Calculated properties

Compound & Theory & ΔEc (In0.375Ga0.625N relative to In0.125Ga0.875N) [eV] & Computed Eg(In0.125Ga0.875N) [eV] & Computed Eg(In0.375Ga0.625N) [eV] \\
\hline
In0.125Ga0.875N/In0.375Ga0.625N on In0.1875Al0.375Ga0.4375N(0001) & HSE06 + SOC & -0.588 & 2.69 & 1.87 \\